First-principles data

wurtzite GaN [P63mc], Mn on Ga's site next to interstitial F, charge 0, spin 3/2, about Cs symmetry, nucleus: Ga with 4 N at 1.93 to 1.96 Å, 3.19 Å from the atom with the most spin, mean of 2 alike
functional: PBEsol on HSE06 geometries
remark: the isotropic part lacks core polarization
isotropic ⁶⁹Ga hyperfine coupling a: 17.8 MHz
axial ⁶⁹Ga hyperfine coupling b (A∥ = a + 2b): 0.76 MHz